r²SCAN run on MnIrAl2 (I4/mmm) finished: total magnetic moment per atom = 0.00 Bohr magnetons per atom
r²SCAN run on YZrRe2Os2 (Cmc21) finished: total magnetic moment per atom = 0.00 Bohr magnetons per atom
r²SCAN run on VMoC (P3m1) finished: total magnetic moment per atom = 0.00 Bohr magnetons per atom
r²SCAN run on RbTlF4 (Pbcm) finished: total magnetic moment per atom = 0.00 Bohr magnetons per atom
r²SCAN+rVV10 run on RaAc11Sb4Te8 (Pmmm) finished: total magnetic moment per atom = 0.00 Bohr magnetons per atom
r²SCAN run on La6Ce3N10 (R3m) finished: total magnetic moment per atom = 0.00 Bohr magnetons per atom
r²SCAN run on NdIrIn (P-62m) (remark: 4f moments left out) finished: total magnetic moment per atom = 0.00 Bohr magnetons per atom
r²SCAN run on GaNb5O12 (P-1) finished: total magnetic moment per atom = 0.00 Bohr magnetons per atom
r²SCAN run on Ta3InB3 (Cmcm) finished: total magnetic moment per atom = 0.00 Bohr magnetons per atom
r²SCAN run on LuReC2 (P63/mmc) finished: total magnetic moment per atom = 0.00 Bohr magnetons per atom
r²SCAN run on LaZn3Al2 (Cmmm) finished: total magnetic moment per atom = 0.00 Bohr magnetons per atom
r²SCAN+U run on Ba16LaCu7NbTe7O48 (Cmmm) (remark: the magnetic order is undecided) finished: total magnetic moment per atom = 0.01 Bohr magnetons per atom
r²SCAN run on Sc3HfAs4 (Pm-3m) finished: total magnetic moment per atom = 0.00 Bohr magnetons per atom
r²SCAN run on Pd2AuHg (P4/mmm) finished: total magnetic moment per atom = 0.00 Bohr magnetons per atom
r²SCAN run on Ta5Pt2 (I4/mmm) finished: total magnetic moment per atom = 0.00 Bohr magnetons per atom
r²SCAN+rVV10 run on Cs2La3BiTe4 (Immm) finished: total magnetic moment per atom = 0.00 Bohr magnetons per atom
PBEsol run on Hf8BC3N4 (R-3m) finished: total magnetic moment per atom = 0.00 Bohr magnetons per atom
r²SCAN+rVV10 run on PdAlIrSiTe2 (P21/c) finished: total magnetic moment per atom = 0.00 Bohr magnetons per atom
HSEsol run on Mg2CdTe3 (Cc) finished: total magnetic moment per atom = 0.00 Bohr magnetons per atom
r²SCAN run on PbCe8Cu2O20 (I41/a) (remark: the magnetic order is undecided) finished: total magnetic moment per atom = 0.00 Bohr magnetons per atom
r²SCAN run on TaN (Amm2) finished: total magnetic moment per atom = 0.00 Bohr magnetons per atom
r²SCAN run on LaTaNi2Si2 (P63/mmc) finished: total magnetic moment per atom = 0.00 Bohr magnetons per atom
r²SCAN+rVV10 run on K2CuVSe4 (Fddd) finished: total magnetic moment per atom = 0.00 Bohr magnetons per atom
r²SCANh run on CoAl2O4 (Fd-3m) finished: total magnetic moment per atom = 0.00 Bohr magnetons per atom
r²SCAN run on Mg15Si (P-6m2) finished: total magnetic moment per atom = 0.00 Bohr magnetons per atom
r²SCAN run on ZrTiNbN4 (P2/m) finished: total magnetic moment per atom = 0.00 Bohr magnetons per atom
r²SCAN+rVV10 run on HfTiGe2AsTe (P4/nmm) finished: total magnetic moment per atom = 0.00 Bohr magnetons per atom
r²SCAN run on K3Sc3PoSe5 (Cm) finished: total magnetic moment per atom = 0.00 Bohr magnetons per atom
r²SCAN+rVV10 run on Pr2Os2I (P63/mmc) (remark: 4f moments left out) finished: total magnetic moment per atom = 0.00 Bohr magnetons per atom
HSE06 run on SrBi2O6 (P-31m) finished: total magnetic moment per atom = 0.00 Bohr magnetons per atom
r²SCAN run on KMo2O5 (C2/m) finished: total magnetic moment per atom = 0.00 Bohr magnetons per atom
r²SCAN run on TiNb3Re2B4 (Pmm2) finished: total magnetic moment per atom = 0.00 Bohr magnetons per atom